DFT (r2SCAN) predicts that the Nb4SnC2P (11-20) surface (space group P-6m2, hexagonal) (6.5 Å film) has a ⟨dNN⟩ of 2.276 Å, a film thickness (nucleus to nucleus) of 5.392 Å and a min. internuclear distance of 2.086 Å.
rMS-RPBEl predicts that a Sc_Sr center in SrH2O2 (space group Pnma, orthorhombic) (1 in 8) has a M_tot per cell of 0.999 μB and a highest spin magnetic moment among all atomic sites of 0.038 μB.
HISS gives the sodium gold titanium telluride NaAu3TiTe4 (space group P-43m, cubic) a calculated largest gap near EF of 1.667 eV and a calculated HOMO-LUMO energy gap ΔEHL of 1.667 eV.
DFT-PBEsol gives TiMoW4PtAl (space group Pm, monoclinic) a K0 of 262 GPa.